Simulation summary

| crystal | space group | theory | computed Eg [eV] |
|---|---|---|---|
| MgZn4(Se2O4)(Se2O5)2(SeO3)2 | P1, #1 | HSE | 3.29 |